TlNiAlF6 [P312, trigonal] | PBEsol+DMFT | computed band gap: 5.84 eV